Within r²SCAN, O at the asymmetric 52.2° grain boundary (3 -4 0)/(2 -11 10) (Σ75) in fcc Ir (lowest arrangement found, 3.61 solute atoms per nm²) (remark: the solute changed the boundary's structure) is found to have a min. O-Ir interatomic distance, d_min of 1.95 Å, an average Bader charge of the O solute atoms of -0.89 e and a mean Voronoi cell volume of solute O of 13.6 Å^3.